Computed values

crystal & symmetry & functional & result \\
\hline
Li2CaI4 & I-4 & HSE06 & theoretical least direct gap 5.18 eV \\
BaMg(SO$_4$)$_2$ & P$\bar{3}$m1 & HSE06 & theoretical band gap 7.63 eV \\